{"formula": "Al2HfTa2", "sg": "P4/mbm, #127", "case": "(101) slab, 10.8 Å film", "xc": "r2SCAN meta-GGA", "surface energy [J/m²]": 2.46}
{"formula": "Co3FeGe", "sg": "Cmcm, #63", "xc": "SevenNet-l3i5 (machine-learned potential)", "shear modulus (Hill average) [GPa]": 50.34, "Young's modulus (Hill average) [GPa]": 140.2, "Poisson's ratio (Hill average)": 0.393, "longitudinal speed of sound in a polycrystal [km/s]": 5.681, "transverse speed of sound in a polycrystal [km/s]": 2.390, "elastic Debye temperature [K]": 356.5}
{"formula": "Bi2Cs5K", "sg": "P-6m2, #187", "case": "neutral potassium vacancy (VK), 32-atom cell", "xc": "r2SCAN+D4", "calculated widest gap near the Fermi level [eV]": 0.281, "calculated gap between filled and empty levels [eV]": 0.000}
{"formula": "P4Pd4Zr3", "sg": "Immm, #71", "case": "tellurium on the phosphorus site (TeP) (8-fold site), 1 in 12", "xc": "r2SCAN meta-GGA", "density of states within about 0.4 eV of the Fermi level [states/eV per atom]": 0.373}
{"formula": "AgAu3In4Sn4", "sg": "P-43m, #215", "xc": "MACE-MPA-0 (machine-learned potential)", "shear modulus (Hill average) [GPa]": 15.52, "Young's modulus (Hill average) [GPa]": 42.76, "highest zone-centre vibration of the computed cell [cm⁻¹]": 132.2, "energy of mixing from AgInSn and AuInSn in the F-43m structure [meV/atom]": 1.500, "Poisson's ratio (Hill average)": 0.377, "longitudinal speed of sound in a polycrystal [km/s]": 2.984}
{"formula": "Pd9WZn2", "sg": "P4/mmm, #123", "case": "indium on the palladium site (InPd) (site 2 of 4), 1 in 36", "xc": "r2SCAN meta-GGA", "remark": "doubtful", "substitution energy [eV]": -1.40}
{"formula": "Hf8C2N3", "sg": "C2/m", "xc": "HISS", "density of states within about 0.4 eV of the Fermi level [states/eV per atom]": 0.300}
{"formula": "O4TiV", "sg": "Pmc2_1, #26", "case": "(010) slab, 8.7 Å film", "xc": "DFT (PBEsol)", "surface energy [J/m²]": 1.43}
{"formula": "Ta2AlC MAX phase", "sg": "P63/mmc", "xc": "r2SCAN+rVV10", "density of states within about 0.4 eV of the Fermi level [states/eV per atom]": 0.288}
{"formula": "Ni3Pd", "sg": "R-3m, #166", "case": "(11-20) slab, 6.4 Å film", "xc": "HSE06 hybrid DFT", "remark": "doubtful: it includes the strain energy of another functional's geometry", "surface energy [J/m²]": 1.48}
{"formula": "antifluorite Mg2Ge", "sg": "Fm-3m", "case": "Ti substituting for Mg, 1 in 32", "experiment": "undoped Mg2Ge (Fm-3m): band gap 0.57 eV (0 K, indirect)", "xc": "DFT (PBEsol)", "remark": "doubtful: the moment doesn't fit the electron count, so bands are partly filled on this k-mesh", "calculated widest gap near the Fermi level [eV]": 0.259, "calculated gap between filled and empty levels [eV]": 0.000}
{"formula": "W", "sg": "Im-3m", "xc": "MN15-L", "density of states within about 0.4 eV of the Fermi level [states/eV per atom]": 0.441}